compound	system	functional	remark	reaction energy without zero-point or thermal corrections [eV]	free energy change of the reaction at 200 °C, 1 bar of each gas [eV]	free energy change of the reaction at 300 °C, 1 bar of each gas [eV]	free energy change of the reaction at 400 °C, 1 bar of each gas [eV]
reaction Co(tmeda)Cl2(g) + CH3OH(g) → Co(s) + CH3N(CH3)CHCHN(CH3)CH3(g) + HCHO(g) + H2(g) + 2 HCl(g)	tmeda: tetramethylethylenediamine	optB88-vdW//rev-vdW-DF2	this method missed its lab check, putting depositions too far uphill	3.04	0.50	0.09	-0.32
reaction Cu(P(CH3)3)(acac)(g) + 1/2 [Al(N(CH3)2)3]2(g) → Cu(s) + Al(N(CH3)2)2(acac)(g) + P(CH3)3(g) + CH3NCH2(g) + 1/2 H2(g)	acac: acetylacetonate	r2SCAN+rVV10//rev-vdW-DF2	this method missed its lab check, putting depositions too far uphill	0.31	-1.38	-1.68	-1.98
deposition of one formula unit of solid TiSi2 from one Ti(CH3)Cl3(g) and 4 SiH2Cl2(g), releasing 2 SiCl2(g), CH4(g) and 7 HCl(g)	-	r2SCAN+rVV10//rev-vdW-DF2	this method missed its lab check, putting depositions too far uphill	7.95	4.86	4.25	3.64
the reaction Pt(CH3)3Cp(g) + 8 (CH3)2NNH2(g) → Pt(s) + 8 CH3NCH2(g) + 8 HCN(g) + 15 H2(g)	-	optB88-vdW//rev-vdW-DF2	this method missed its lab check, putting depositions too far uphill	12.84	-6.14	-9.23	-12.37
reaction ScCp3(g) + 3/2 [AlCl3]2(g) + 6 H2(g) → Al3Sc(s) + 3 CpH(g) + 9 HCl(g)	-	rev-vdW-DF2	this method missed its lab check, putting depositions too far uphill	12.30	9.59	9.00	8.44
reaction Cu(hfac)2(g) + 4 Al(CH3)2Cl(g) → CuAl(s) + 2 Al(hfac)Cl2(g) + Al(CH3)3(g) + 5 CH3(g)	hfac: hexafluoroacetylacetonate	r2SCAN+rVV10//rev-vdW-DF2	this method missed its lab check, putting depositions too far uphill	3.36	1.33	0.99	0.65
reaction WO2Cl2(g) + 3/11 chd(g) → W(s) + 3/11 CO2(g) + 15/11 CO(g) + 2 HCl(g) + 1/11 H2O(g)	chd: 1,3-cyclohexadiene	optB88-vdW//rev-vdW-DF2	this method missed its lab check, putting depositions too far uphill	3.48	1.61	1.27	0.93
reaction Ni(CH2CHCH2)Cp(g) + 77/10 O2(g) → Ni(s) + 37/5 CO2(g) + 3/5 CO(g) + 5 H2(g)	-	rev-vdW-DF2	this method missed its lab check, putting depositions too far uphill	-30.83	-33.68	-34.14	-34.61
the reaction Ni(acac)2(g) + 1/2 Si2Cl6(g) + 9/2 H2(g) → NiSi(s) + 2 CH2CHCHCCH2(g) + 3 HCl(g) + 4 H2O(g)	acac: acetylacetonate	optB88-vdW//rev-vdW-DF2	this method missed its lab check, putting depositions too far uphill	4.83	2.15	1.56	0.98
reaction 7 Ti5Si3(s) + SiH3N(CH3)2(g) → 11/2 Ti5Si4(s) + 9/2 TiH2(s) + 2 TiC(s) + TiN(s)	-	RPBE//rev-vdW-DF2	not checked against measurements	-6.18	-4.99	-4.66	-4.31
the reaction Ni(CH2CHCH2)Cp(g) + 3 Al(CH3)3(g) → NiAl(s) + Al(CH3)2Cp(g) + Al(CH2CHCH2)(CH3)2(g) + 5 CH3(g)	-	optB88-vdW//rev-vdW-DF2	this method missed its lab check, putting depositions too far uphill	6.72	4.45	4.05	3.66
the reaction Mo(CH2CHCH2)Cp(CO)2(g) + 14/3 O3(g) → Mo(s) + 6 CO2(g) + 4 CO(g) + 5 H2(g)	-	r2SCAN+rVV10//rev-vdW-DF2	this method missed its lab check, putting depositions too far uphill	-31.07	-37.93	-39.17	-40.42
the reaction 1/2 [ScBr3]2(g) + 4 SiH4(g) → ScSi(s) + 3 SiH3Br(g) + 7/2 H2(g)	-	r2SCAN+rVV10//rev-vdW-DF2	this method missed its lab check, putting depositions too far uphill	1.37	0.24	0.02	-0.20
the reaction Ir(hfac)(CO)2(g) + 1/2 SiH4(g) → Ir(s) + 1/2 SiH3OC(CF3)(CHC(CF3)(O))(g) + 1/2 Hhfac(g) + 2 CO(g)	Hhfac: hexafluoroacetylacetone (enol), hfac: hexafluoroacetylacetonate	optB88-vdW//rev-vdW-DF2	this method missed its lab check, putting depositions too far uphill	1.04	-0.18	-0.42	-0.66
reaction 5 Ti(CH3)Cl3(g) + 21/2 SiH3CH3(g) → Ti5Si3(s) + 15/2 SiH2Cl2(g) + 1/2 H2(g) + 31/2 CH4(g)	-	rev-vdW-DF2	this method missed its lab check, putting depositions too far uphill	-6.65	-8.97	-9.63	-10.27
reaction 2 Ta(CH3)3Cl2(g) + 13/4 [AlH(CH3)2]2(g) → Ta2Al(s) + 3/2 Al(CH3)3(g) + 4 Al(CH3)2Cl(g) + 13/2 CH4(g)	-	optB88-vdW//rev-vdW-DF2	this method missed its lab check, putting depositions too far uphill	-4.84	-8.68	-9.53	-10.36